Task: estimate the DFT (PBEsol) result for CdHgSeTe (P3m1).
Answer: Voigt–Reuss–Hill shear modulus 13.45 GPa, Hill-averaged Young's modulus 36.71 GPa, elastic stiffness coefficient c11 63.75 GPa, elastic stiffness coefficient c12 38.45 GPa, elastic stiffness coefficient c13 31.79 GPa and elastic stiffness coefficient c33 77.00 GPa

Q: What does DFT (PBE) give for zinc-blende GaAs (F4̄3m)?
A: The Voigt–Reuss–Hill shear modulus is 39.65 GPa, the Hill-averaged Young's modulus is 98.09 GPa and the energy difference ΔE with respect to the wurtzite phase is -12.68 meV/atom.
As measured, GaAs (F-43m) has a shear modulus of 46.6 GPa and a Young's modulus of 116 GPa.

Q: What does PET-MAD-S 1.6 (machine-learned potential) give for AlB₆N₄As₃ (Cm) (remark: doubtful: it relaxed to a cell whose proportions differ from the given one's by over 8%)?
A: The Voigt–Reuss–Hill shear modulus is 93.03 GPa, the Hill-averaged Young's modulus is 218.6 GPa, the polycrystalline Poisson's ratio ν (Hill average) is 0.175, the longitudinal sound velocity vl (polycrystalline) is 7.327 km/s, the S-wave velocity of the polycrystalline material is 4.599 km/s and the elastic-constant Debye temperature TD is 698.6 K.

Q: What does PET-MAD-S 1.6 (machine-learned potential) give for Pb₂SnCd₂S₅ (R3m)?
A: The Voigt–Reuss–Hill shear modulus is 23.75 GPa, the Hill-averaged Young's modulus is 63.33 GPa, the elastic stiffness coefficient c11 is 90.28 GPa, the elastic stiffness coefficient c12 is 50.43 GPa, the elastic stiffness coefficient c13 is 48.80 GPa and the elastic stiffness coefficient c33 is 94.39 GPa.

Q: What does GFN1-xTB (tight binding) give for BP (P6̄m2)?
A: The Voigt–Reuss–Hill shear modulus is 37.36 GPa, the Hill-averaged Young's modulus is 96.23 GPa, the elastic stiffness coefficient c11 is 411.7 GPa, the elastic stiffness coefficient c12 is 155.6 GPa and the elastic stiffness coefficient c13 is 2.34 GPa.
Experimentally, BP (F-43m) has a shear modulus of 136 GPa and a Young's modulus of 324 GPa.

Q: What does EAM (force field) give for TaW₂Mo (C2/c)?
A: The Voigt–Reuss–Hill shear modulus is 122.7 GPa, the Hill-averaged Young's modulus is 319.1 GPa, the highest phonon frequency at q = 0 for the cell used in the calculation is 254.0 cm-1, the relative energy vs. the C2/m ordering with 44% heteroatomic pairs is 0.093 meV/atom, the polycrystalline Poisson's ratio ν (Hill average) is 0.300 and the longitudinal sound velocity vl (polycrystalline) is 5.108 km/s.

Q: What does PET-OMat-S (machine-learned potential) give for MnWSi₂ (Amm2)?
A: The Voigt–Reuss–Hill shear modulus is 75.47 GPa, the Hill-averaged Young's modulus is 201.0 GPa, the polycrystalline Poisson's ratio ν (Hill average) is 0.332, the longitudinal sound velocity vl (polycrystalline) is 5.666 km/s, the S-wave velocity of the polycrystalline material is 2.842 km/s and the elastic-constant Debye temperature TD is 402.5 K.

Task: estimate the PET-OMat-S (machine-learned potential) result for TiFePd (Imma).
Answer: Voigt–Reuss–Hill shear modulus 62.29 GPa, Hill-averaged Young's modulus 164.0 GPa, polycrystalline Poisson's ratio ν (Hill average) 0.316, longitudinal sound velocity vl (polycrystalline) 5.434 km/s, S-wave velocity of the polycrystalline material 2.818 km/s and elastic-constant Debye temperature TD 382.2 K

Task: estimate the DFT (PBE) result for InAlO₃ (R3c).
Answer: Voigt–Reuss–Hill shear modulus 94.09 GPa, Hill-averaged Young's modulus 237.8 GPa, elastic stiffness coefficient c11 350.9 GPa, elastic stiffness coefficient c12 143.4 GPa and elastic stiffness coefficient c13 81.40 GPa

Task: estimate the DFT (PBEsol) result for Al₄PAs₃ (Pmm2).
Answer: Voigt–Reuss–Hill shear modulus 41.01 GPa, Hill-averaged Young's modulus 104.2 GPa, polycrystalline Poisson's ratio ν (Hill average) 0.271, theoretical Vickers hardness (Hv, empirical model) 6.193 GPa and longitudinal sound velocity vl (polycrystalline) 6.206 km/s

Q: What does PET-OMat-S (machine-learned potential) give for ScGaAl₂N₄ (P4̄2m)?
A: The Voigt–Reuss–Hill shear modulus is 78.59 GPa, the Hill-averaged Young's modulus is 203.6 GPa, the elastic stiffness coefficient c11 is 233.1 GPa, the elastic stiffness coefficient c12 is 128.4 GPa, the elastic stiffness coefficient c13 is 133.2 GPa and the elastic stiffness coefficient c33 is 237.2 GPa.

Q: What does MACE-MPA-0 (machine-learned potential) give for MgCu₂Zn₂O₅ (R3m)?
A: The Voigt–Reuss–Hill shear modulus is 29.79 GPa, the Hill-averaged Young's modulus is 82.66 GPa, the elastic stiffness coefficient c11 is 182.6 GPa, the elastic stiffness coefficient c12 is 106.7 GPa, the elastic stiffness coefficient c13 is 82.64 GPa and the elastic stiffness coefficient c33 is 190.6 GPa.

Q: What does SevenNet-l3i5 (machine-learned potential) give for CoPd3 (Pm-3m)?
A: The Voigt–Reuss–Hill shear modulus is 68.21 GPa, the Hill-averaged Young's modulus is 182.7 GPa, the elastic stiffness coefficient c11 is 237.6 GPa, the elastic stiffness coefficient c12 is 164.8 GPa, the elastic stiffness coefficient c44 is 103.7 GPa and the polycrystalline Poisson's ratio ν (Hill average) is 0.339.

Task: estimate the MACE-MPA-0+D3(BJ) (machine-learned potential) result for Bi₂Sb₂SeTe₅ (R3m).
Answer: Voigt–Reuss–Hill shear modulus 18.28 GPa, Hill-averaged Young's modulus 47.18 GPa, elastic stiffness coefficient c11 69.14 GPa, elastic stiffness coefficient c12 22.98 GPa, elastic stiffness coefficient c13 28.49 GPa and elastic stiffness coefficient c33 45.13 GPa

Q: What does MACE-MPA-0 (machine-learned potential) give for TiNb₂Mo₅ (Cm)?
A: The Voigt–Reuss–Hill shear modulus is 80.14 GPa, the Hill-averaged Young's modulus is 217.4 GPa, the polycrystalline Poisson's ratio ν (Hill average) is 0.357, the longitudinal sound velocity vl (polycrystalline) is 6.299 km/s, the S-wave velocity of the polycrystalline material is 2.972 km/s and the elastic-constant Debye temperature TD is 392.6 K.

Q: What does EAM (force field) give for Fe₆PtPd (P4/mmm)?
A: The Voigt–Reuss–Hill shear modulus is 42.80 GPa, the Hill-averaged Young's modulus is 117.1 GPa, the elastic stiffness coefficient c11 is 169.1 GPa, the elastic stiffness coefficient c12 is 136.9 GPa, the elastic stiffness coefficient c13 is 138.4 GPa and the elastic stiffness coefficient c33 is 167.6 GPa.